diamond cubic elemental silicon, germanium–vacancy pair (Ge<sub>Si</sub>–V<sub>Si</sub>), lowest-energy configuration for each charge state by HSE06 (remark: the spin is unsure; it may have changed its form) → Fermi level above E<sub>V</sub> at which the stable charge state changes between +1 and 0, for the lowest-energy defect orientation at +1% strain under uniaxial stress along [110] 0.151 eV